First-principles data

## CsCuRb$_{4}$Sb$_{2}$ (space group R$\bar{3}$m)
r2SCAN+rVV10 results
ab-plane hole mass: 1.4 m₀
hole effective mass along the c axis: 1.1 m₀

## FeSb$_{2}$Se$_{4}$ (space group C2/m)
r2SCAN+rVV10 results
hole effective mass m$_{h}$* at 13° from the (100) normal: 3.1 m₀
b-axis hole effective mass: 4.2 m₀
valence-band hole effective mass at an angle of 13° to c: 4.3 m₀

## F$_{6}$FeTi (space group P$\bar{1}$)
r2SCAN+U results
m* of holes at 34° from the normal to (001): 8.3 m₀

## K$_{4}$Se$_{8}$Sn$_{3}$ (space group Ccce)
r2SCAN+rVV10 results
hole effective mass along the c axis: 1.8 m₀
a-axis hole effective mass: 2.0 m₀
b-axis hole effective mass: 16 m₀

## C13H8BrN3O (space group P-1)
r2SCAN+rVV10 results
a-axis hole effective mass: 1.1 m₀

## O$_{3}$PtSr (space group Cmcm)
r2SCAN results
hole effective mass along the c axis: 0.98 m₀
a-axis hole effective mass: 5.8 m₀
b-axis hole effective mass: 16 m₀

## CuCdSnO4 (space group Imma)
r2SCAN results
hole effective mass along the c axis: 2.9 m₀
b-axis hole effective mass: 7.1 m₀
a-axis hole effective mass: 8.1 m₀

## BaPdCl5 (space group Immm)
r2SCAN+rVV10 results
a-axis hole effective mass: 0.040 m₀
b-axis hole effective mass: 7.1 m₀
hole effective mass along the c axis: 31 m₀